DFT results

We ran r2SCAN+rVV10//rev-vdW-DF2 on the dissociation step *CCHC(O)CHCCHC → *CCHCCHCO + *CHC on the (0001) facet of Ru (remark: the same calculation in rev-vdW-DF2 missed its lab check) and found that its E_a from the adsorbed reactant is 1.19 eV. We ran rev-vdW-DF2 on the loss of one H atom from adsorbed NH3 to the Mo(110) surface, leaving NH2* and H* (remark: this method missed its lab check) and found that its E_a from the adsorbed reactant is 0.76 eV and its E_TS − E(gas-phase reactant) is -0.35 eV.